Simulation summary

At the PBEsol level, a two-dimensional (2D) nanosheet of P2O3 (phosphorus trioxide) shows an ionization energy of 6.4 eV.
At the HSE06@PBE level, a two-dimensional (2D) nanosheet of ordered Hg0.5Zn0.5Br2 shows an ionization energy of 7.5 eV.
At the PBE+D3(BJ) level, a two-dimensional (2D) nanosheet of BiSbSe2Te shows an ionization energy of 5.7 eV.
At the RPBE level, a two-dimensional (2D) nanosheet of BiSbSe3 (remark: doubtful) shows an ionization energy of 5.7 eV.
At the r2SCAN level, a two-dimensional (2D) nanosheet of CrPCl (uniaxial strain of +3% in the sheet plane, transverse to the shortest primitive vector) (remark: doubtful) shows an ionization energy of 6.6 eV.
At the r2SCAN+rVV10 level, a sheet of CdTeMoO6 shows an ionization energy of 8.3 eV.
At the HSE06@PBE level, a two-dimensional (2D) nanosheet of SnBiSbTe4 (biaxial in-plane strain ε = -1.5%) (remark: doubtful: the step to a band edge, which was taken from another method's bands, may not hold here) shows an ionization energy of 4.8 eV.
At the HSE06@PBE level, a two-dimensional (2D) nanosheet of BiInSb4Te9 (biaxial in-plane strain ε = -0.8%) (remark: doubtful) shows an ionization energy of 5.1 eV.
At the r2SCAN level, a two-dimensional (2D) nanosheet of TiPtSe2Te2 (uniaxial Δa/a0 = +2%, with a the shortest lattice vector) (remark: doubtful) shows an ionization energy of 4.5 eV.
At the HSE06 level, a two-dimensional (2D) nanosheet of ordered Sn0.5Ge0.5Se (biaxial in-plane strain ε = +2.4%) (remark: doubtful) shows an ionization energy of 5.4 eV.
According to PBE0@PBE, a sheet of AuHO2 (+1.5% uniaxial strain along a shortest lattice vector) (remark: doubtful) has an ionization energy of 8.0 eV.
According to revPBE, a sheet of Al5InTe3Se3 (+4% biaxial strain in its plane) (remark: doubtful) has an ionization energy of 5.2 eV.
According to r2SCAN, a two-dimensional (2D) nanosheet of SnSc2Te4 has an ionization energy of 5.3 eV.
According to revTPSS, a two-dimensional (2D) nanosheet of GeSe2 (germanium diselenide) (biaxial in-plane strain ε = +3.2%) has an ionization energy of 6.0 eV.
According to PBEsol, a two-dimensional (2D) nanosheet of TaIrTe4 (tantalum iridium telluride) (biaxial in-plane strain ε = +1%) has an ionization energy of 4.5 eV.
At the MS2 level, a sheet of GeSb2Te4 (+0.75% biaxial strain in its plane) (remark: doubtful) shows an ionization energy of 5.2 eV.